Calculated properties

Within optB88-vdW, a neutral missing tellurium atom (site 4 of 6) in a sheet of Bi3SbTe6 (20-atom cell) is found to have a theoretical HOMO-LUMO gap of 0.165 eV.
Within DFT (PBEsol), the (11-20) surface of Ga3PAsSb (P3m1) (6.1 Å film) is found to have an E_vac − E_VBM of 5.01 eV.